[RPA@r2SCAN] trigonal AlIn2Si3C3N3 in P31m, no. 157: formation energy per atom = -0.4 eV atom⁻¹
[HSE06 hybrid DFT] orthorhombic MgZr3Ir2NiGa2 in Amm2, no. 38 (remark: doubtful: it includes the strain energy of another functional's geometry): formation energy per atom = -0.8 eV atom⁻¹
[MACE-MPA-0 (machine-learned potential)] hexagonal Sc2CoAl3 in P6_3/mmc, no. 194: formation energy per atom = -0.6 eV atom⁻¹
[DFT (PBEsol)] monoclinic TaPt2S5Te in Cm, no. 8 (remark: doubtful: it includes the strain energy of another functional's geometry): formation energy per atom = -0.5 eV atom⁻¹